Calculated properties

Within PBEsol on HSE06 geometries, a zinc atom occupying a tin lattice site (Zn$_\text{Sn}$) in rutile tin dioxide (charge -1, spin 1/2, about Cs symmetry, nucleus: Sn with 6 O at 2.01 to 2.08 Å, 4.69 Å from the atom with the most spin) (remark: the isotropic part lacks core polarization) is found to have an isotropic ¹¹⁹Sn hyperfine coupling a of 35.4 MHz and an axial ¹¹⁹Sn hyperfine coupling b (A∥ = a + 2b) of 0.44 MHz.